## zinc-blende-type Al0.75Sc0.25N alloyed with Mg and Hf at cation fractions of 4.17% and 4.17%, respectively, zero pressure, one Al32Sc12Hf2Mg2N48 SQS
r2SCAN meta-GGA results
remark: not checked against measurements
energy relative to the wurtzite phase: 114.8 meV per formula unit